{"compound": "CsBrF2", "space_group": "R-3m, no. 166", "method": "vdW-DF-cx", "average electron effective mass [m0]": 1.36}
{"compound": "stannite-type HgCu2SiTe4", "system": "ε_[100] = +1%, uniaxial", "method": "r2SCAN50", "calculated Eg (direct) [eV]": 2.945}
{"compound": "CdSc2", "space_group": "I4/mmm, no. 139", "method": "vdW-DF-cx", "electronic density of states near the Fermi level (within about 0.2 eV) [states/eV per atom]": 1.592, "mean magnitude of the group velocity on the Fermi surface [10⁵ m/s]": 2.373}
{"compound": "Cu2CoLa6Ba3", "space_group": "P-31c, no. 163", "method": "r2SCAN meta-GGA", "calculated density [g/cm3]": 5.090, "mean distance to the closest neighbouring atom [Å]": 3.131, "lattice parameter a [Å]": 7.405, "unit-cell parameter c [Å]": 19.67}
{"compound": "PbBa2GeO6", "space_group": "P4/mmm, no. 123", "method": "SevenNet-l3i5 (machine-learned potential)", "bulk modulus B0 [GPa]": 109}
{"compound": "HfZrSr2O6", "space_group": "C2/m, no. 12", "method": "SevenNet-0 (machine-learned potential)", "lowest zone-centre optic mode frequency (negative when imaginary) [cm⁻¹]": 73.44}
{"compound": "CoSc2SiGe", "space_group": "C2/m, no. 12", "method": "r2SCAN meta-GGA", "lattice parameter a [Å]": 9.899, "unit cell dimension b [Å]": 3.950, "unit-cell parameter c [Å]": 9.538, "calculated density [g/cm3]": 5.074, "mean distance to the closest neighbouring atom [Å]": 2.481, "lattice parameter β (conventional cell) [°]": 118.8}
{"compound": "ordered In0.5Ga0.5Bi", "space_group": "Pmm2, no. 25", "method": "DFT (PBEsol)", "ΔEf [eV per atom]": 0.06}
{"compound": "ZrW3S6Te2", "space_group": "Imm2, no. 44", "system": "+2% [001] uniaxial strain, lateral dimensions fixed", "method": "r2SCAN+D3(BJ)", "mean distance to the closest neighbouring atom [Å]": 2.483, "shortest bond length from Te to its first coordination sphere [Å]": 2.729, "largest Te–ligand distance in the first coordination shell [Å]": 2.744}
{"compound": "SnCd2Pb2S5", "space_group": "I4mm, no. 107", "system": "+1% (110) biaxial strain", "method": "GAM", "calculated Eg (direct) [eV]": 1.031}
{"compound": "PtPd3P", "space_group": "C2/m", "system": "+2% biaxial strain in the (001) plane", "method": "mBEEF", "V/N [Å³/atom]": 15.1}
{"compound": "LaLu2TaO7", "space_group": "Cmcm", "system": "-0.75% biaxial strain in the (001) plane", "method": "r2SCAN meta-GGA", "50th-percentile optical transition energy [eV]": 9.263, "E_strain [meV atom⁻¹]": 1.692, "average in-plane normal stress (+ tensile, − compressive) [GPa]": -2.333}